{"formula": "ZnAl2SiN4", "sg": "Pmn21", "xc": "HSE06", "theoretical least direct gap [eV]": 5.36, "density [g/cm³]": 4.08, "energy above competing phases [meV/atom]": -5}
{"formula": "pyrite-type MgSe2", "xc": "HSE06", "theoretical least direct gap [eV]": 2.83, "theoretical band gap with spin-orbit coupling [eV]": 2.62}
{"formula": "Sc4Pt3Sn(100) slab", "sg": "P4/mmm", "xc": "RPBE", "remark": "on the Sc2PtSn side of (100), next to Pt, Sc and Sn", "energy of N2's fragments side by side in RPBE [eV]": -1.35}
{"formula": "molybdomenite (lead(II) selenite)", "measured": "density 7 g/cm³ (monoclinic, 298 K)", "xc": "r2SCAN+rVV10", "density [g/cm³]": 7.14, "energy above competing phases [meV/atom]": -63, "cohesive energy [eV/atom]": 4.03}
{"formula": "RbPd2", "sg": "Fd-3m", "xc": "PBEsol", "magnetic moment [μB per atom]": 0.00}
{"formula": "Ba4Ti11O26", "sg": "P1", "xc": "G0W0@r2SCAN", "theoretical band gap by G0W0 [eV]": 4.50}
{"formula": "Ba2BiInO6", "sg": "Fm-3m", "xc": "HSE06", "theoretical least direct gap [eV]": 0.88, "theoretical band gap with spin-orbit coupling [eV]": 0.90}
{"formula": "CdBeTe2", "sg": "I-42d", "xc": "r2SCAN+rVV10", "formation energy [eV per atom]": -0.47}
{"formula": "CsGaPo2", "sg": "I4/mcm", "case": "elements: metals", "xc": "r²SCAN", "energy of the cheapest swap of two unlike atoms [eV]": 3.07}
{"formula": "Ta3MoNi2", "sg": "Fmm2", "xc": "r²SCAN", "volume [Å³ per atom]": 15.1}
{"formula": "Fe7Co4Ga", "sg": "P-1", "xc": "r²SCAN", "shear modulus [GPa]": 98, "Young's modulus [GPa]": 249}
{"formula": "Ta7Nb12N20(10-10) slab", "sg": "P6_3/mmc", "xc": "r²SCAN", "surface energy [J/m²]": 2.40}